Computed values

[r2SCAN] corundum-type Mg₄Ta₂O₉: net moment = 0.00 μB/atom